Simulation summary

Task: estimate the r²SCAN result for bulk GaAs (F-43m) in which 1.56% of the arsenic sites are occupied by sulfur (impurity density 3.4×10²⁰ cm⁻³) (periodically repeated neutral impurity with -43m point symmetry, at the pure host's r2SCAN lattice constants) (remark: not checked against measurements).
Answer: average first-shell distance around sulfur 2.480 Å, off-centre displacement of sulfur 0.00 Å and ⟨d<sub>NN</sub>⟩ of the replaced atom in the pure host 2.454 Å

Q: What does r²SCAN give for InAs (F-43m) with S on 6.25% of the As sites (1.1×10²¹ cm⁻³) (periodic array of neutral dopants, at the undoped r2SCAN+rVV10 lattice, site symmetry -43m) (remark: not checked against measurements)?
A: The average first-shell distance around sulfur is 2.653 Å, the off-centre displacement of sulfur is 0.00 Å and the ⟨d<sub>NN</sub>⟩ of the replaced atom in the pure host is 2.634 Å.